Computed values

Crystal & Case & Functional & Remark & log10 k$_{f}$ (k$_{f}$ in s⁻¹, ZPE-corrected) at 125 °C & log10 k$_{f}$ (k$_{f}$ in s⁻¹, ZPE-corrected) at 400 °C & Decadic logarithm of the ZPVE-corrected rate constant of the reverse reaction in s⁻¹ at 125 °C & Decadic logarithm of the ZPVE-corrected rate constant of the reverse reaction in s⁻¹ at 400 °C \\
\hline
regular Si-N bond in the near-interface region between nitrided SiO$_{2}$ and the polar faces of 4H-SiC & 1.6 Å into the amorphous SiO2 from interface 1, the Si face, (0001), of 4H-SiC against nitrided SiO2, total charge 0, reaction: Si-N + HF → Si-F + H-N & r²SCAN+rVV10 + transition-state theory with a kT/h prefactor & one path at one site in one model; may include a change elsewhere in the stack; not checked against measurements & -0.7 & 5.1 & -1.6 & 4.5 \\
a regular Si-O bond near the interface of SiO2 on Si(001) & 0.7 Å into the amorphous SiO2 from interface 1, total charge 0, reaction: among the atoms of Si-O + HCl, a step that breaks Cl-H and forms Si-Cl and O-H & r²SCAN + transition-state theory with a kT/h prefactor & one path at one site in one model; a more direct path may be much lower; not checked against measurements & -9.0 & 0.2 & 10.9 & 12.0 \\
dangling bond of O3≡Ge• type near the Ge(001)/GeO$_{2}$ interface & 3.7 Å into the amorphous GeO2 from interface 2, total charge 0, reaction: Ge-Cl + H2O → Ge-OH + HCl & HSE06 + transition-state theory with a kT/h prefactor & one path at one site in one model; not checked against measurements & 6.2 & 9.2 & -0.4 & 5.3 \\
V_O near the SiO$_{2}$/GaN interface on the polar faces of GaN & 1.1 Å into the amorphous SiO2 from interface 2, the N face, (000-1), of GaN against SiO2, total charge 0, reaction: Si-Si + H2 → Si-H + H-Si & r²SCAN+rVV10 + transition-state theory with a kT/h prefactor & one path at one site in one model; not checked against measurements & -18.7 & -5.6 & -8.0 & 0.8 \\
O dangling bond, one Si back-bond, near the interface of SiO$_{2}$ on Si$_{0.5}$Ge$_{0.5}$(001) held at the Si lattice parameter & 5.3 Å into the amorphous SiO2 from interface 1, total charge 0, reaction: O-H → bare O + H on a nearby anion & r²SCAN + transition-state theory with a kT/h prefactor & one path at one site in one model; not checked against measurements & -22.5 & -7.8 & 8.4 & 10.5 \\
near-interface Si dangling bond (back bonds: 2 Si, 1 O) in HfSiO$_{4}$ on Si(001) & 0.7 Å into the Si from interface 1, the upper (001) face of Si against HfSiO4, total charge 0, reaction: Si-H → bare Si + H in a nearby bond & RPBE + transition-state theory with a kT/h prefactor & one path at one site in one model; the same calculation in HSE06 missed its lab check & -20.0 & -6.3 & 3.7 & 7.7 \\